DFT results

compound & symmetry & method & remark & result \\
\hline
MoTeS/Mo$_{0.75}$W$_{0.25}$S$_2$ bilayer & - & r²SCAN+rVV10 & - & E$_b$ 17.9 meV/Å^2; van der Waals gap 3.35 angstrom; interface dipole (ID) 0.0575 eV \\
hexagonal CdSe (10$\bar{1}$0)/orthorhombic Ag$_2$O$_3$ (110) interface & - & r²SCAN+rVV10 & - & ideal work of separation 1.73 J/m2; shortest film–substrate distance 1.74 angstrom; dipole-induced potential shift at the interface -0.941 eV \\
hexagonal MoS$_2$ (0001)/tetragonal CuInSe$_2$ (110) interface & - & r²SCAN+rVV10 & - & ideal work of separation 0.242 J/m2; shortest film–substrate distance 3.29 angstrom; dipole-induced potential shift at the interface 0.0285 eV \\
orthorhombic WP$_2$ (010)/hexagonal Ru (10$\bar{1}$1) interface, lattice match 3 & - & r²SCAN+rVV10 & - & ideal work of separation 3.78 J/m2; shortest film–substrate distance 2.19 angstrom; contact potential difference Φ(film) − Φ(substrate) 0.0562 eV \\
orthorhombic perovskite YScO$_3$ (100)/cubic Cu$_3$VS$_4$ (110) & - & r²SCAN+rVV10 with HSE06 band edges & - & VBM of the film relative to the substrate -1.64 eV; CBM of the film relative to the substrate 2.66 eV \\
face-centered cubic Pt (100)/bixbyite Lu$_2$O$_3$ (100) interface & - & r²SCAN+rVV10 & this method failed a lab check: work of separation & ideal work of separation 1.70 J/m2 \\
HfCuSi$_2$ & P4/nmm & DFT-r2SCAN & - & average volume per atom 15.1 Å3/atom \\
P63/mmc Cr2AlC(0001) on Pnma Ca2Si(011) & - & r²SCAN+rVV10 with HSE06 band edges & this method failed a lab check: a barrier's change between two metals on one substrate & electron barrier height 0.609 eV; hole barrier height 0.0672 eV \\